With r2SCAN, we obtain for Fe$_2$CeSi$_2$ (space group I4/mmm) an absorption of a small sphere in water (400 to 700 nm) of 17 μm²/μm³ and an absorption of a small sphere in water (700 to 1350 nm) of 5.4 μm²/μm³.
With r2SCAN, we obtain for ZnAuNi (space group I4mm) an absorption of a small sphere in water (400 to 700 nm) of 21 μm²/μm³ and an absorption of a small sphere in water (700 to 1350 nm) of 4.8 μm²/μm³.
With r2SCAN, we obtain for Al$_2$PtPdLa$_2$ (space group Pmc2$_1$) an absorption of a small sphere in water (400 to 700 nm) of 18 μm²/μm³ and an absorption of a small sphere in water (700 to 1350 nm) of 4.7 μm²/μm³.
Calculations on Ir$_5$La$_2$P$_2$ (space group P4/mmm) with r2SCAN yield an absorption of a small sphere in water (400 to 700 nm) of 14 μm²/μm³ and an absorption of a small sphere in water (700 to 1350 nm) of 3.7 μm²/μm³.
Calculations on Al$_2$Pt$_3$Pd$_3$ (space group Pmmm) with r2SCAN yield an absorption of a small sphere in water (400 to 700 nm) of 12 μm²/μm³ and an absorption of a small sphere in water (700 to 1350 nm) of 4.8 μm²/μm³.
Calculations on MgPtGa5 (space group P4/mmm) with r2SCAN yield an absorption of a small sphere in water (400 to 700 nm) of 9.4 μm²/μm³ and an absorption of a small sphere in water (700 to 1350 nm) of 2.4 μm²/μm³.
With r2SCAN, we obtain for LuNi4P2 (space group P42/mnm) an absorption of a small sphere in water (400 to 700 nm) of 21 μm²/μm³ and an absorption of a small sphere in water (700 to 1350 nm) of 6.3 μm²/μm³.
With r2SCAN, we obtain for Cr$_2$PdSe$_4$ (space group Fd$\bar{3}$m) an absorption of a small sphere in water (400 to 700 nm) of 13 μm²/μm³ and an absorption of a small sphere in water (700 to 1350 nm) of 13 μm²/μm³.
With r2SCAN, we obtain for Al$_8$Cu$_4$Yb (space group I4/mmm) an absorption of a small sphere in water (400 to 700 nm) of 8.3 μm²/μm³ and an absorption of a small sphere in water (700 to 1350 nm) of 3.3 μm²/μm³.
Calculations on InPd$_4$La$_2$P$_3$ (space group P$\bar{4}$m2) with r2SCAN yield an absorption of a small sphere in water (400 to 700 nm) of 17 μm²/μm³ and an absorption of a small sphere in water (700 to 1350 nm) of 7.8 μm²/μm³.
Calculations on SrY4Se5 (space group C2/m) with r2SCAN+rVV10 yield an absorption of a small sphere in water (400 to 700 nm) of 42 μm²/μm³ and an absorption of a small sphere in water (700 to 1350 nm) of 8.2 μm²/μm³.
Calculations on Au$_4$Sn$_2$GeBi (space group I4/mmm) with r2SCAN yield an absorption of a small sphere in water (400 to 700 nm) of 6.6 μm²/μm³ and an absorption of a small sphere in water (700 to 1350 nm) of 1.7 μm²/μm³.
With r2SCAN, we obtain for Ag$_4$Ca$_2$Sr (space group Immm) an absorption of a small sphere in water (400 to 700 nm) of 39 μm²/μm³ and an absorption of a small sphere in water (700 to 1350 nm) of 5.5 μm²/μm³.
Calculations on Ca$_3$SrSi$_4$ (space group Pmm2) with r2SCAN yield an absorption of a small sphere in water (400 to 700 nm) of 10 μm²/μm³ and an absorption of a small sphere in water (700 to 1350 nm) of 6.7 μm²/μm³.
With r2SCAN, we obtain for Pd$_6$Ba$_2$BSb (space group R$\bar{3}$m) an absorption of a small sphere in water (400 to 700 nm) of 23 μm²/μm³ and an absorption of a small sphere in water (700 to 1350 nm) of 8.7 μm²/μm³.
Calculations on U$_2$SeS (space group R$\bar{3}$m) with r2SCAN yield an absorption of a small sphere in water (400 to 700 nm) of 28 μm²/μm³ and an absorption of a small sphere in water (700 to 1350 nm) of 5.8 μm²/μm³.
Calculations on Hf2AlSi (space group P21/m) with r2SCAN yield an absorption of a small sphere in water (400 to 700 nm) of 13 μm²/μm³ and an absorption of a small sphere in water (700 to 1350 nm) of 5.9 μm²/μm³.
With r2SCAN, we obtain for GaHf$_4$PN$_2$ (space group P$\bar{6}$m2) an absorption of a small sphere in water (400 to 700 nm) of 13 μm²/μm³ and an absorption of a small sphere in water (700 to 1350 nm) of 4.8 μm²/μm³.
With r2SCAN, we obtain for SnGa$_8$In$_3$ (space group R3m) an absorption of a small sphere in water (400 to 700 nm) of 2.5 μm²/μm³ and an absorption of a small sphere in water (700 to 1350 nm) of 0.64 μm²/μm³.
With r2SCAN, we obtain for Pt$_3$Y$_8$Se$_4$S (space group R$\bar{3}$m) an absorption of a small sphere in water (400 to 700 nm) of 14 μm²/μm³ and an absorption of a small sphere in water (700 to 1350 nm) of 17 μm²/μm³.
With r2SCAN, we obtain for Ga$_2$NiLa$_5$ (space group Pbam) an absorption of a small sphere in water (400 to 700 nm) of 19 μm²/μm³ and an absorption of a small sphere in water (700 to 1350 nm) of 5.0 μm²/μm³.
With r2SCAN, we obtain for Pt$_5$CaB$_2$ (space group Immm) an absorption of a small sphere in water (400 to 700 nm) of 14 μm²/μm³ and an absorption of a small sphere in water (700 to 1350 nm) of 4.7 μm²/μm³.
With r2SCAN, we obtain for Zn$_3$CuLa (space group Cmcm) an absorption of a small sphere in water (400 to 700 nm) of 23 μm²/μm³ and an absorption of a small sphere in water (700 to 1350 nm) of 4.1 μm²/μm³.
Calculations on Ba3Zn2Sn7 (space group Cmmm) with r2SCAN yield an absorption of a small sphere in water (400 to 700 nm) of 18 μm²/μm³ and an absorption of a small sphere in water (700 to 1350 nm) of 4.4 μm²/μm³.
Calculations on InAu$_2$Mg$_8$ (space group Imm2) with r2SCAN yield an absorption of a small sphere in water (400 to 700 nm) of 10 μm²/μm³ and an absorption of a small sphere in water (700 to 1350 nm) of 3.1 μm²/μm³.
Calculations on Rh$_6$FeMn (space group P4/mmm) with r2SCAN yield an absorption of a small sphere in water (400 to 700 nm) of 8.6 μm²/μm³ and an absorption of a small sphere in water (700 to 1350 nm) of 2.1 μm²/μm³.
With r2SCAN, we obtain for InPdAu$_2$ (space group F$\bar{4}$3m) an absorption of a small sphere in water (400 to 700 nm) of 32 μm²/μm³ and an absorption of a small sphere in water (700 to 1350 nm) of 0.88 μm²/μm³.
Calculations on YPt2Ga3 (space group P6/mmm) with r2SCAN yield an absorption of a small sphere in water (400 to 700 nm) of 21 μm²/μm³ and an absorption of a small sphere in water (700 to 1350 nm) of 7.2 μm²/μm³.
With r2SCAN, we obtain for SnLa$_2$ (space group Pnma) an absorption of a small sphere in water (400 to 700 nm) of 16 μm²/μm³ and an absorption of a small sphere in water (700 to 1350 nm) of 5.2 μm²/μm³.
With r2SCAN, we obtain for PtRuCa$_2$N (space group P4/mmm) an absorption of a small sphere in water (400 to 700 nm) of 37 μm²/μm³ and an absorption of a small sphere in water (700 to 1350 nm) of 3.9 μm²/μm³.
Calculations on IrLa (space group Cmcm) with r2SCAN yield an absorption of a small sphere in water (400 to 700 nm) of 11 μm²/μm³ and an absorption of a small sphere in water (700 to 1350 nm) of 2.8 μm²/μm³.
Calculations on Ni$_6$CaP$_4$ (space group P$\bar{6}$m2) with r2SCAN yield an absorption of a small sphere in water (400 to 700 nm) of 18 μm²/μm³ and an absorption of a small sphere in water (700 to 1350 nm) of 7.2 μm²/μm³.